DFT results

GaAl2P2As in Cm by PBE+D3(BJ) (remark: doubtful: it includes the strain energy of another functional's geometry) → formation energy -0.50 eV per atom
In3Ga2AlAsN5 in P3m1 by r2SCAN (remark: doubtful: it includes the strain energy of another functional's geometry) → formation energy -0.26 eV per atom